DFT results

formula & theory & shortest bond from adsorbate Mo to surface N [Å] & shortest bond from adsorbate Mo to surface Mo [Å] & shortest bond from adsorbate C to surface Mo [Å] & shortest bond from adsorbate O to surface Mo [Å] & shortest bond from adsorbate N to surface Mo [Å] & Mo-C bond length within the adsorbate [Å] \\
\hline
Mo(NH2)(CO) adsorbed on Mo/N-terminated β-Mo2N(001) & rev-vdW-DF2 & 2.03 & 2.32 & 2.28 & 2.24 & 2.22 & 2.03 \\